Q: What does PBEsol on r2SCAN+rVV10 geometries give for La substituting for Hf at the 180° domain wall on (010) in ferroelectric orthorhombic (Pca2_1) Hf₀.₅Zr₀.₅O₂ (tetragonal pattern preserved, polar layers aligned, layered cation ordering alternating along c, charge state -1, defect at (0, 0, 0) in the nonpolar parent cell, one defect per 53 Å² of wall area) (remark: not checked against measurements; the wall slides freely from some places; uncorrected for its images' field, which can attract the wall)?
A: The binding energy of the defect to the domain wall, positive for attraction is 0.187 eV.

Task: estimate the LDA + Kubo-Greenwood on PBEsol geometries result for randomly placed Al vacancies in intermetallic Al₃Zr (space group I4/mmm, no. 139) (D023 phase, concentration of 4% on the Al sublattice, or 2.9 per 100 total lattice sites, no thermal vibrations, isotropic average) (remark: not checked against measurements).
Answer: residual electrical resistivity 55.4 μΩ·cm and residual electrical resistivity normalized by defect concentration 19 μΩ cm per % of sites

Task: estimate the rev-vdW-DF2 on r2SCAN+rVV10 geometries result for free-standing monolayer h-BN with a four-atom hole (one N and its three neighbours) whose 6 rim atoms each carry one H, plus one adsorbed Mn atom (remark: not checked against measurements).
Answer: barrier to cross the sheet from its landing position 1.06 eV

Task: estimate the B2GP-PLYP-D3(BJ)//ωB97X-D3(BJ) result for gas-phase negative ion formation via e⁻ + GaCl₂(OSiH₃) → GaCl(OSiH₃) + Cl⁻ (remark: not checked against measurements).
Answer: 0 K thermochemical threshold energy 0.64 eV

Q: What does HSE06 give for Al/P co-doped tetragonal Hf₀.₅Zr₀.₅O₂ (P42/nmc) with 9.38% Al and 9.38% P on the cation sites (no applied stress, one SQS realization with cell contents Hf₁₃Zr₁₃Al₃P₃O₆₄) (remark: not checked against measurements; the tetragonal cell is distorted, and is tetragonal only on average)?
A: The mean optical dielectric constant is 4.27.

Q: What does r2SCAN give for Ga/La co-substituted wurtzite AlN with cation-site fractions of 4.17% Ga and 4.17% La (no applied stress, one SQS realization with cell contents Al₄₄Ga₂La₂N₄₈) (remark: not checked against measurements)?
A: The lattice constant a is 3.147 angstrom and the lattice constant c is 5.047 angstrom.

Q: What does r2SCAN give for Sr on Ga's site in beta-Ga2O3 (space group C2/m) (on the 4i site with 6 O neighbours at a mean 2.00 Å)?
A: The Bader charge of the Sr atom in charge state -1 is 1.57 e.

Q: What does PBEsol give for the barium copper phosphide BaCuP (space group P6₃/mmc, no. 194) (r2SCAN-optimized geometry)?
A: The ρλ along the a axis at constant λ is 56.9 ×10⁻¹⁶ Ω m², the (ρ₀λ)_c, constant mean free path is 119 ×10⁻¹⁶ Ω m² and the ρ0λ from the directionally averaged conductivity in the constant-mean-free-path approximation is 69.0 ×10⁻¹⁶ Ω m².